First-principles data

With SevenNet-0 (machine-learned potential), we obtain for rock-salt CTi (0 0 1) in Fm-3m (17.2 Å thick) a surface formation energy of 1.94 J m-2. Experimentally, CTi (Fm-3m) has a mean surface energy of 1.19 J/m² (face).

Calculations on orthorhombic BiSbSe3 (1 0 0) in Pnma (11.6 Å thick) with PBEsol yield a surface formation energy of 0.13 J m-2.